formula	space group	theory	remark	result
Al₇BiO₇₂V₂₄	P-1	r2SCAN meta-GGA	-	formation energy -2.6 eV per atom
In₂MnNiO₆	P2₁/c	r²SCAN+U	-	density 7.00 g/cm³; energy above competing phases 43 meV/atom
Ag₉BaZn₂	I4₁/amd	r2SCAN meta-GGA	-	magnetic moment 0.0 μB per atom
BaCaAg2	Pmma	r2SCAN meta-GGA	-	volume 32 Å³ per atom
C₂Nb₂Ti	R-3m	r2SCAN meta-GGA	-	mean surface energy of the equilibrium shape 2.35 J/m²; share of the equilibrium shape on its main form of face 74 %; flatness of the equilibrium shape 1.03; elongation of the equilibrium shape 1; sphericity of the equilibrium shape 0.86; formation energy of a 5 nm particle -0.513 eV per atom
(100)-oriented perovskite GdO₃Ti surface	-	r2SCAN meta-GGA	on (100), next to Gd and Ti	energy of H2's fragments side by side in r2SCAN -1.73 eV
EuPd3O4	Pm-3n	r2SCAN meta-GGA	-	magnetic moment 0.8 μB per atom
Al35IrN36	P3m1	r2SCAN meta-GGA	-	shear modulus 118 GPa; Young's modulus 297 GPa